Calculated properties

According to r2SCAN on HSE06 geometries, a substitutional Bi impurity at the Hf site (BiHf) in tetragonal HfSiO4 in I41/amd (charge 0, spin 1/2, about D2d symmetry, nucleus: O with 1 Si at 1.63 Å, 1 Hf at 2.20 Å and 1 Bi at 2.21 Å, 2.21 Å from the atom with the most spin, mean of 4 alike) has an oxygen-17 quadrupole coupling constant (QCC) of 3.81 MHz and a spin-up minus spin-down electron count in the atom's Voronoi cell of 0.097 electrons.
According to LAK on r2SCAN geometries, an O atom (bonded to 4 In; 3.87 Å from the defect) at interstitial H (charge -1; as a hydroxyl; nearest metals Zn at 2.5 Å, Zn at 2.6 Å, In at 2.7 Å, In at 2.7 Å and In at 2.8 Å) in amorphous indium-zinc oxide (5:1 In:Zn) (remark: such values missed their lab check; a learned potential made the glass; it may ionize in a larger cell; metals trap two of the electrons, and in HSE06 such forms are almost never as stable as charge +1) has a ¹⁷O NMR quadrupolar coupling parameter C_Q of 1.66 MHz.
According to LAK on r2SCAN geometries, an O atom (bonded to 1 In and 2 Ga at 1.82 to 2.11 Å) in amorphous In-Ga-Zn-O (In:Ga:Zn = 3:2:1) (quenched, defect-free, sample ID 4) (remark: such values missed their lab check; a learned potential made the glass) has a ¹⁷O NMR quadrupolar coupling parameter C_Q of 3.36 MHz.
According to HSE06-D3(BJ)//r2SCAN+rVV10, the etch step (*Ge)(*Si)Si(OH)2 + H2O(g) + H2O(g) → (*Si)Si(OH)3 + *GeH + H2O(g) (H2O breaking the Si-Ge back bond, with a second H2O as the proton's relay; once the site has reacted with 1 H2O) on hydrogen-passivated Si0.5Ge0.5(100)-2×1 surface with a single H bonded to every dimer atom (at the Si initially bonded to O at 1.64 and 1.65 Å, Si at 2.36 Å and Ge at 2.40 Å, breaking its 2.40 Å bond, 1.22 nm² cell) (remark: r2SCAN+rVV10 missed its lab check on barriers; one random arrangement of the alloy) has an activation barrier relative to the adsorbed reactants of 1.35 eV, a barrier height relative to the separated reactants of 0.31 eV and a backward activation energy E_a,b (adsorbed products as reference) of 1.14 eV.
According to LAK on r2SCAN geometries, a Zn atom (bonded to 6 O; to 5 O without the defect; 3.45 Å from the defect) at interstitial H (charge -1; as a hydroxyl; nearest metals Ga at 2.3 Å, Zn at 2.5 Å, Zn at 3.0 Å, In at 3.2 Å and Zn at 3.4 Å) in amorphous In-Ga-Zn-O (In:Ga:Zn = 1:3:2) (remark: such values missed their lab check; a learned potential made the glass; metals trap two of the electrons, and in HSE06 such forms are almost never as stable as charge +1; the sign means little, as η is near 1) has a C_Q(⁶⁷Zn) of -18.4 MHz.
At the r2SCAN meta-GGA level, the Ag–Al complex (AgZn–AlZn) in B4 ZnO (charge 0, C1 symmetry, local vibrational mode: the 6th highest of 8, in a phonon gap) (remark: its lab check passed, but had no case like this) shows a harm. freq. of 319 cm⁻¹.
According to r2SCAN meta-GGA, a substitutional Mn impurity at the B site (MnB) in cubic BN (total magnetic moment 3 μB for q = +1 and 4 μB for q = 0, metastable configuration at q = +1) (remark: this method missed its lab check) has a transition level ε(0/+1) measured from the VBM of 1.44 eV and a transition level ε(0/+1) measured down from the CBM of 3.55 eV.
At the RPBE level, a single Sn adatom at a close-packed step of Ta(110) (remark: the same calculation in r2SCAN+rVV10 missed its lab check on metal adatoms) shows an adsorption energy at the base of the step, with respect to an isolated atom (negative means binding) of -4.386 eV.